{"compound": "Mn3Co20B6 (manganese cobalt boride)", "space_group": "Fm-3m, #225", "method": "r2SCAN", "bare plasma frequency ω_pl [eV]": 2.32, "√⟨v_F²⟩ [×10⁵ m/s]": 1.70, "product of resistivity and mean free path [×10⁻¹⁶ Ω m²]": 19.4, "charge-current spin polarization P_j [%]": 53}